Ta7V6 (R-3m) was studied in DFT (r2SCAN), where its interband part of Im ε(ω) at a photon energy of 3 eV equals 21 and its interband part of Im ε(ω) at a photon energy of 5 eV equals 12.